{"formula": "rutile TiO₂", "case": "Os_Ti, charge -1, spin 1/2, about C2h symmetry, nucleus: Ti with 6 O at 1.93 to 2.03 Å, 3.58 Å from the atom with the most spin, mean of 4 alike", "xc": "r2SCAN on HSE06 geometries", "remark": "hardly checked against measurements for such a metal; in a test radical the isotropic part was over 25% off the all-electron value", "A_iso(⁴⁷Ti) [MHz]": 0.00, "⁴⁷Ti anisotropic hyperfine coupling b (A∥ = a + 2b) [MHz]": 0.31}